Calculated properties

| formula | space group | case | theory | remark | isotropic hyperfine coupling constant of ⁶⁷Zn [MHz] | axial hyperfine parameter b(⁶⁷Zn) (where A∥ = a + 2b) [MHz] |
|---|---|---|---|---|---|---|
| InGaZnO<sub>4</sub> | P2/m | technetium substituting for gallium, Ga and Zn ordered in rows, charge +3, spin 1/2, about Cs symmetry, nucleus: Zn with 4 O at 1.91 to 2.07 Å, 3.34 Å from the atom with the most spin, mean of 2 alike | HSE06 | the isotropic part lacks core polarization | 1.51 | 0.14 |
| wurtzite ZnO | P6<sub>3</sub>mc | copper substituting for zinc, charge 0, spin 1/2, about Cs symmetry, nucleus: Zn with 4 O at 1.97 to 1.98 Å, 3.22 Å from the atom with the most spin, mean of 2 alike | r²SCAN on HSE06 geometries | its structure isn't quite that of the measured centre; the isotropic part lacks core polarization | -0.11 | 0.65 |